{"formula": "NbReS3Se", "sg": "P3m1", "xc": "DFT-PBE", "DOS near EF (about ±0.2 eV) [states/eV per atom]": 0.755}
{"formula": "ZnBi2GeO6", "sg": "R3", "xc": "DFT-PBE", "formation energy [eV per atom]": -1.29}
{"formula": "V2SiN2S2", "sg": "#187", "xc": "r2SCAN+rVV10", "formation energy [eV per atom]": -1.06}
{"formula": "In2AlN3", "sg": "#44", "xc": "DFT-PBEsol", "unit-cell parameter a [Å]": 3.359, "b lattice parameter [Å]": 10.16, "c lattice constant [Å]": 4.787, "crystallographic density Dx [g/cm3]": 6.072, "mean nearest-neighbour distance [Å]": 1.981}
{"formula": "MgZn3O4", "sg": "P3m1", "xc": "DFT-PBEsol", "formation energy [eV per atom]": -1.79}
{"formula": "IrAgCdSn", "sg": "#4", "case": "(100) in-plane biaxial strain of +0.8%", "xc": "DFT-PBE", "V/N [Å³/atom]": 19.5}
{"formula": "Mg2Cd2Se3Te", "sg": "P3m1", "xc": "SevenNet-0 (machine-learned potential)", "single-crystal elastic constant C44 [GPa]": 11.63, "VRH Poisson's ratio": 0.357, "polycrystalline longitudinal sound velocity [km/s]": 3.673, "polycrystalline shear wave velocity [km/s]": 1.730, "θD from the mean sound velocity [K]": 186.2}
{"formula": "W2MoS3Se3", "case": "isolated sheet", "xc": "LDA (VWN)", "calculated smallest valence-to-conduction band gap at the same k-point [eV]": 1.748}
{"formula": "Ag2ClBr", "sg": "#156", "xc": "optB88-vdW", "remark": "without LO-TO splitting", "highest-frequency Γ mode without LO–TO splitting [cm^-1]": 179}
{"formula": "MnB4", "sg": "Pnnm", "case": "spins alternating (001) planes", "xc": "DFT-PBE", "DOS near EF (about ±0.4 eV) [states/eV per atom]": 0.197, "highest spin magnetic moment among all atomic sites [μB]": 0.631, "energy relative to the FM-initialized state [meV per Mn atom]": -6.04}
{"formula": "K2Ca2AsSb", "sg": "#99", "xc": "DFT (LDA)", "Voigt–Reuss–Hill shear modulus [GPa]": 10.89, "aggregate Young's modulus Y (VRH) [GPa]": 28.20, "single-crystal elastic constant C11 [GPa]": 45.91, "single-crystal elastic constant C12 [GPa]": 3.93, "single-crystal elastic constant C13 [GPa]": 17.03}
{"formula": "Mn6SnO8", "sg": "#71", "xc": "DFT-r2SCAN", "magnetic moment per atom [μB per atom]": 1.18}
{"formula": "BaSnHf2O6", "sg": "P4/mmm", "xc": "DFT-r2SCAN", "V/N [Å³/atom]": 14.3}
{"formula": "Cs2FeGaS4", "sg": "#5", "case": "(001) in-plane biaxial strain of +3%", "xc": "DFT-PBE", "highest spin magnetic moment among all atomic sites [μB]": 3.360}
{"formula": "AgAlNF", "sg": "#156", "xc": "PET-MAD-S 1.6 (machine-learned potential)", "remark": "doubtful: it includes the strain energy of another functional's geometry", "formation energy [eV per atom]": -0.28}
{"formula": "rubidium iodide", "sg": "#221", "case": "in the CsI lattice", "xc": "PET-OMAD-S (machine-learned potential)", "Voigt–Reuss–Hill shear modulus [GPa]": 5.44, "aggregate Young's modulus Y (VRH) [GPa]": 13.21, "single-crystal elastic constant C11 [GPa]": 23.47, "single-crystal elastic constant C12 [GPa]": -0.18, "single-crystal elastic constant C44 [GPa]": 3.04, "VRH Poisson's ratio": 0.214, "experiment": "unstrained RbI (Fm-3m): Poisson's ratio = 0.31 (polycrystal, 298 K); unstrained RbI (NaCl structure, Fm-3m): Young's modulus = 13.04 GPa (polycrystal, 298 K, Voigt-Reuss-Hill average of single-crystal constants, from single-crystal elastic constants); unstrained RbI (rock salt, Fm-3m): shear modulus = 5.02 GPa (300 K, Hill average of measured single-crystal constants, ultrasonic pulse)"}
{"formula": "alpha-aluminum fluoride", "sg": "#167", "case": "under +1.5% shear between [1-100] and [11-20]", "xc": "DFT (LDA)", "calculated band gap [eV]": 8.07, "experiment": "unstrained AlF3 (R-3c): band gap = 11.0 eV (approximate value)"}
{"formula": "GaSc2N3", "sg": "#156", "xc": "DFT-PBEsol", "calculated smallest valence-to-conduction band gap at the same k-point [eV]": 2.463}
{"formula": "InAl2P3", "sg": "#25", "case": "+2% axial strain in the [010] direction", "xc": "DFT-PBE", "E(ε) − E(0) [meV per atom]": 2.997, "uniaxial normal stress (compression negative) [GPa]": 2.128}
{"formula": "rutile hafnium oxide", "xc": "DFT-r2SCAN", "bulk elastic modulus [GPa]": 236, "experiment": "HfO2 (PbCl2 type, Pnma): bulk modulus = 340 GPa"}
{"formula": "SnSi3Ge4", "sg": "#156", "case": "+1% (11-20) biaxial strain, out-of-plane dimension fixed", "xc": "PET-OMat-S (machine-learned potential)", "E(ε) − E(0) [meV per atom]": 2.241, "mean in-plane stress (negative in compression) [GPa]": 1.487}
{"formula": "RbTiSSe", "sg": "#25", "xc": "DFT-PBEsol", "magnetic moment per atom [μB per atom]": 0.25}
{"formula": "WTeSe", "case": "isolated sheet", "xc": "DFT-PBE", "remark": "doubtful", "CBM depth below vacuum [eV]": 3.29}
{"formula": "WMoSSe3", "sg": "#8", "case": "-2.4% (100) biaxial strain, out-of-plane dimension fixed", "xc": "PBE+D3(BJ)", "remark": "doubtful", "me* [m_0]": 0.43}